Simulation summary

compound & case & method & remark & result \\
\hline
amorphous InGaZnO4 generated with a cooling rate of 270 K/ps & Ga atom (bonded to 4 O; 2.56 Å from the defect) at an O vacancy holding one H (charge +1; as H on metal; the missing O was bonded to 2 In and 2 Ga; nearest metals Ga at 1.9 Å, In at 2.2 Å, Ga at 2.6 Å, In at 2.8 Å and In at 3.5 Å) & HSE06 on r2SCAN geometries & such values missed their lab check; a learned potential made the glass & quadrupole coupling C_Q of ⁷¹Ga 32.5 MHz \\
gaseous CoCp2 & name: bis(cyclopentadienyl)cobalt & B2GP-PLYP-D3(BJ)//ωB97X-D3(BJ) & not checked against measurements & anion vertical detachment energy 1.33 eV \\
perovskite SrTiO3 with 2 Al for Ti and 1 O vacancy in 4 formula units & lowest arrangement found, stress-free, space group P4/mmm & DD-PBE0 on r2SCAN+rVV10 geometries & not checked against measurements & calculated band gap 4.07 eV \\
bond scission in a free Co(CO) molecule yielding Co and CO & - & PBE0-D3(BJ)//ωB97X-D3(BJ) & not checked against measurements & bond dissociation energy at 0 K 1.08 eV \\
Si(NH2)3-NHSiH3 + H2O reaction in aqueous solution (Si–N cleavage, silicon nitride cluster model) & in neat water with 3 additional explicit waters, associative route & PBE0-D3(BJ)/SMD//B3LYP-D4 & this method missed its lab check & Gibbs energy of the fourth transition state relative to the separated reactants (Si-N breaks, 25 °C) 21.0 kJ/mol; Gibbs energy of the product complex relative to the separated reactants (25 °C) -43.3 kJ/mol \\
clean W(110) & reaction Hf(OtBu)4 → Hf(OtBu)3* + OtBu* (Hf(OtBu)4 = tetrakis(tert-butoxo)hafnium) at a full inhibitor layer of acetic acid (bound by AcOH → C2H3O2* + ½ H2; 7.4 per nm²), supercell area of 1.48 nm² & r2SCAN+rVV10 & not checked against measurements; a surface atom is drawn up, over an unknown barrier; from a constrained structure, not a true saddle; the inhibitors move aside, over an unknown barrier & transition-state energy (relative to the separated reactants) 7.73 eV; activation barrier (from the adsorbed state) 8.48 eV; shift of the transition-state energy by the inhibitor (inhibited less uninhibited surface, each at its best site) 10.64 eV \\
bond scission in SiHCl3* yielding SiHCl2* + Cl* on Si-terminated HfSi(210) (axes chosen so that b < c < a) & - & RPBE//rev-vdW-DF2 & the barrier may be too low, as DFT didn't follow the whole path; it probably has a faster way to split & activation barrier from the adsorbed reactant 0.07 eV; energy of the transition state relative to the gas-phase reactant -0.45 eV \\
isolated neutral Co–Tl atom pair & lowest-lying state found, classical elastic scattering, repulsive part of the interaction, vs. relative kinetic energy & scalar-relativistic MP2 & not checked against measurements; less sure, as one determinant describes the pair poorly; far from CCSD(T), as second order isn't enough & momentum-transfer cross section (at 100 eV) 4.71 Å²; momentum-transfer cross section (at 300 eV) 2.97 Å² \\